Simulation summary

- HfZrO4 (Pc), vacancy of O next to interstitial H, polar orthorhombic phase, Hf and Zr in alternate (001) planes, charge -2, spin 1/2, on the O site with 1 Hf and 2 Zr at a mean 2.11 Å, about C1 symmetry, nucleus: Zr with 1 H at 1.99 Å and 6 O at 2.12 to 2.48 Å, with the most spin: DD-PBE0 on HSE06 geometries (remark: not checked against measurements) C_Q(⁹¹Zr) 21.4 MHz
- monoclinic ZrO2 (P21/c), interstitial Zr, charge -1, spin 1/2, about C1 symmetry, nucleus: Zr with 7 O at 2.04 to 2.34 Å, 4.19 Å from the atom with the most spin: PBEsol on HSE06 geometries (remark: not checked against measurements) C_Q(⁹¹Zr) -22.1 MHz